r2SCAN+SOC run on 1T-HfS2 in P-3m1 (remark: The undoped crystal's own electrons and holes change the coefficient by 10 μV/K or more up to 10¹⁸ per cm³ at 900 K, and the second set's often at heavier doping and lower temperature too. Those values hang on the gap, and on giving electrons and holes the same relaxation time. r2SCAN usually makes a gap too narrow. HSE06 gives these bands a gap of 1.84 eV) finished: Seebeck coefficient at zero doping and 600 K with 1/τ(E) ∝ DOS(E) = 174 μV K⁻¹, Seebeck coefficient at zero doping and 900 K with 1/τ(E) ∝ DOS(E) = 154 μV K⁻¹
r2SCAN+SOC run on AgAlSe₄Sn in I-4 finished: Seebeck coefficient at zero doping and 900 K with 1/τ(E) ∝ DOS(E) = -814 μV K⁻¹
r2SCAN+SOC run on ordered PtSe₀.₅S₀.₅ in P-4m2 (remark: The undoped crystal's own electrons and holes change the coefficient by 10 μV/K or more up to 10¹⁹ per cm³ at 600 K and up to 10²⁰ at 900 K, and the second set's often at heavier doping and lower temperature too. Those values hang on the gap, and on giving electrons and holes the same relaxation time. r2SCAN usually makes a gap too narrow. HSE06 gives these bands a gap of 1.38 eV) finished: Seebeck coefficient at zero doping and 300 K with 1/τ(E) ∝ DOS(E) = -41 μV K⁻¹, Seebeck coefficient at zero doping and 600 K with 1/τ(E) ∝ DOS(E) = -252 μV K⁻¹, Seebeck coefficient at zero doping and 900 K with 1/τ(E) ∝ DOS(E) = -244 μV K⁻¹
HSE06+SOC run on zinc tin arsenide in R3m finished: Seebeck coefficient at zero doping and 300 K with 1/τ(E) ∝ DOS(E) = -132 μV K⁻¹, Seebeck coefficient at zero doping and 600 K with 1/τ(E) ∝ DOS(E) = -120 μV K⁻¹, Seebeck coefficient at zero doping and 900 K with 1/τ(E) ∝ DOS(E) = -91 μV K⁻¹